First-principles data

## Tl2CdGeTe4 (I-42m)
r2SCAN meta-GGA results
electronic contribution to the dielectric constant from r2SCAN: 11.97

## AlScHg₂F₆ (No. 225)
r2SCAN meta-GGA results
electronic contribution to the dielectric constant from r2SCAN: 5.24